Simulation summary

SnCuO2 (P4mm), sheet, 1 layer / r2SCAN+D3(BJ)-ATM (remark: doubtful) / workfunction: 5.34 eV
Cd2PCl (P3m1), (11-20) surface, 4.3 Å film / MACE-MPA-0+D3(BJ) (machine-learned potential) / specific surface energy: 0.29 J/m^2